Simulation summary

We ran PET-OMat-S (machine-learned potential) on the neutral Au vacancy in AlAu2Mn in P6_3/mmc (32-atom cell, from the pure elements) and found that its formation energy is 0.8 eV.